{"formula": "In4GaP2As3", "sg": "P1, no. 1", "case": "neutral arsenic-site vacancy (site 3 of 3), 30-atom cell, from the pure elements", "xc": "DFT-LDA", "remark": "doubtful: it includes the strain energy of another functional's geometry", "formation energy [eV]": 2.76}
{"formula": "In7GaP4As4", "sg": "R3m, no. 160", "case": "neutral phosphorus-site vacancy (site 1 of 4), 48-atom cell, from the pure elements", "xc": "HSE", "remark": "doubtful: it includes the strain energy of another functional's geometry", "formation energy [eV]": 3.12}
{"formula": "Ba2Ag4BiAs3", "sg": "P-4m2", "case": "neutral Bi-on-As antisite (5-fold site), 30-atom cell, from the pure elements", "xc": "r²SCAN", "formation energy [eV]": 0.58}
{"formula": "Y3Pt12Ga", "sg": "P4/mmm, no. 123", "case": "neutral interstitial hydrogen atom, 32-atom cell, from the pure elements", "xc": "PET-OMAD-S (machine-learned potential)", "formation energy [eV]": -0.09}
{"formula": "YAl4Sn", "sg": "F-43m", "case": "neutral Sn vacancy, 48-atom cell, from the pure elements", "xc": "r²SCAN", "formation energy [eV]": 0.87}
{"formula": "Sc5Si2Te", "sg": "Fmmm, no. 69", "case": "neutral silicon-on-tellurium antisite, 32-atom cell, from the pure elements", "xc": "r²SCAN", "formation energy [eV]": 0.74}
{"formula": "Ni4Cu3Al", "sg": "Pmm2, no. 25", "case": "neutral nickel-on-aluminum antisite, 32-atom cell, from the pure elements", "xc": "GGA-PBEsol", "formation energy [eV]": 0.75}
{"formula": "SnGeIn4Se8", "sg": "R3m, no. 160", "case": "neutral indium-site vacancy (6-fold site), 28-atom cell, from the pure elements", "xc": "HSE", "remark": "doubtful: it includes the strain energy of another functional's geometry", "formation energy [eV]": 1.09}
{"formula": "Mg5LaAg4", "sg": "P4/mmm, no. 123", "case": "neutral silver interstitial, 40-atom cell, from the pure elements", "xc": "GGA-PBEsol", "formation energy [eV]": 0.77}
{"formula": "Y4Rh3Pt", "sg": "P4/mmm", "case": "neutral Rh vacancy (site 1 of 3), 32-atom cell, from the pure elements", "xc": "r²SCAN", "formation energy [eV]": 1.74}
{"formula": "Au2Ag5Al", "sg": "Pbam, no. 55", "case": "neutral gold-site vacancy, 32-atom cell, from the pure elements", "xc": "GGA-PBEsol", "formation energy [eV]": 1.16}
{"formula": "Ca2Cu3AlGe4", "sg": "P-4m2", "case": "neutral Ca vacancy, 30-atom cell, from the pure elements", "xc": "HSE", "remark": "doubtful: it includes the strain energy of another functional's geometry", "formation energy [eV]": 3.37}
{"formula": "Ti3TaRu3Co", "sg": "P4mm", "case": "neutral Ti vacancy (site 1 of 3), 32-atom cell, from the pure elements", "xc": "r²SCAN", "remark": "doubtful", "formation energy [eV]": 3.75}
{"formula": "Ta3NbW8", "sg": "P3m1, no. 156", "case": "neutral tungsten-site vacancy (site 2 of 8), 36-atom cell, from the pure elements", "xc": "GGA-PBEsol", "formation energy [eV]": 4.76}
{"formula": "Y3Sc4AlN8", "sg": "P2, no. 3", "case": "neutral yttrium-site vacancy (site 2 of 3), 32-atom cell, from the pure elements", "xc": "PET-OMat-S (machine-learned potential)", "formation energy [eV]": 7.72}
{"formula": "Ta2Nb3C2N3", "sg": "P3m1", "case": "neutral C interstitial, 40-atom cell, from the pure elements", "xc": "optB88-vdW", "remark": "doubtful: it includes the strain energy of another functional's geometry", "formation energy [eV]": 1.30}
{"formula": "KAgO2", "sg": "Pmmm, no. 47", "case": "neutral potassium-site vacancy, 32-atom cell, from the pure elements", "xc": "r2SCAN+D3(BJ)-ATM", "formation energy [eV]": 4.13}
{"formula": "MnNi6Zn", "sg": "P-6m2, no. 187", "case": "neutral interstitial hydrogen atom, 24-atom cell, from the pure elements", "xc": "HSE", "remark": "doubtful: it includes the strain energy of another functional's geometry", "formation energy [eV]": -0.11}
{"formula": "NiCu2Al2", "sg": "R3m, no. 160", "case": "neutral aluminum-site vacancy (next to 6 Al and 6 Cu), 35-atom cell, from the pure elements", "xc": "PET-MAD-S 1.6 (machine-learned potential)", "formation energy [eV]": 0.89}
{"formula": "HfZrCS", "sg": "R3m, no. 160", "case": "neutral carbon-site vacancy, 28-atom cell, from the pure elements", "xc": "PET-MAD-S 1.6 (machine-learned potential)", "formation energy [eV]": 2.80}
{"formula": "Cu2In3Ga", "sg": "P-4m2, no. 115", "case": "neutral interstitial oxygen atom, 24-atom cell, from the pure elements", "xc": "HSE", "remark": "doubtful: it includes the strain energy of another functional's geometry", "formation energy [eV]": -0.87}
{"formula": "HfZr5NbN7", "sg": "R3m, no. 160", "case": "neutral hafnium-on-zirconium antisite (site 1 of 5), 42-atom cell, from the pure elements", "xc": "PET-OMat-S (machine-learned potential)", "formation energy [eV]": -0.04}
{"formula": "In3PAsSb", "sg": "Pm, no. 6", "case": "neutral arsenic-site vacancy (site 2 of 2), 24-atom cell, from the pure elements", "xc": "GGA-PBEsol", "formation energy [eV]": 2.03}
{"formula": "Ga3AlAs2Sb2", "sg": "Pm, no. 6", "case": "neutral arsenic-on-antimony antisite (next to 4 Ga), 32-atom cell, from the pure elements", "xc": "r²SCAN", "formation energy [eV]": -0.51}
{"formula": "Na6S2O9", "sg": "I4/mmm", "case": "neutral S vacancy, 34-atom cell, from the pure elements", "xc": "HSE", "formation energy [eV]": 15.14}
{"formula": "CsLiI2", "sg": "P4/nmm, no. 129", "case": "neutral iodine-site vacancy (6-fold site), 64-atom cell, from the pure elements", "xc": "AM05", "remark": "doubtful: it includes the strain energy of another functional's geometry", "formation energy [eV]": 4.12}
{"formula": "Zr5C2N3", "sg": "I4/mmm", "case": "neutral C vacancy, 50-atom cell, from the pure elements", "xc": "BEEF-vdW", "remark": "doubtful: it includes the strain energy of another functional's geometry", "formation energy [eV]": 1.27}
{"formula": "Si2GeSn", "sg": "Pmm2, no. 25", "case": "neutral tin-site vacancy, under +1.5% of biaxial strain in the (001) plane ({001} on the underlying tetragonal axes), 32-atom cell, from the pure elements", "xc": "SCAN", "remark": "doubtful: it includes the strain energy of another functional's geometry", "formation energy [eV]": 3.10}
{"formula": "monoclinic barium carbonate", "case": "neutral interstitial copper atom, 40-atom cell, from the pure elements", "xc": "GGA-PBEsol", "formation energy [eV]": 4.32}
{"formula": "BaMgPt2Zn", "sg": "I-4m2", "case": "neutral Mg vacancy, 25-atom cell, from the pure elements", "xc": "HSE", "remark": "doubtful: it includes the strain energy of another functional's geometry", "formation energy [eV]": 1.84}
{"formula": "TaRh", "sg": "P4/nmm", "case": "neutral Rh vacancy, 32-atom cell, Rh-rich", "xc": "HSE", "remark": "doubtful: it includes the strain energy of another functional's geometry", "formation energy [eV]": 2.15}
{"formula": "NbMo3S4Se4", "sg": "P-6m2, no. 187", "case": "neutral sulfur-on-selenium antisite (next to 3 Mo), 36-atom cell, from the pure elements", "xc": "r2SCAN+D3(BJ)", "formation energy [eV]": -0.45}